Simulation summary

Calculations on the surface reaction NH₃(ads) + F(ads) → NH₂(ads) + HF(ads) on Ru(0001) with rev-vdW-DF2 (remark: this method missed its lab check; a lower minimum lies just before the saddle) yield an activation barrier from the separately adsorbed reactants of 0.82 eV.

With scalar-relativistic r2SCAN, we obtain for a free pair of neutral potassium and mercury atoms (most stable electronic state found) an energy of the next electron configuration found above the lowest (2.8 Å apart) of 0.48 eV, an energy of the next electron configuration found above the lowest (3 Å apart) of 0.63 eV and an energy of the next electron configuration found above the lowest (3.25 Å apart) of 0.79 eV.